TiMo2Cr (P4/mmm) was studied in MACE-MPA-0 (machine-learned potential), where its formation energy from the elements equals -0.05 eV atom⁻¹.
Within DFT-HSE06, Hf2AlN MAX phase is found to have an electronic DOS in a window of about ±0.2 eV centered on the Fermi energy of 0.307 states/eV per atom.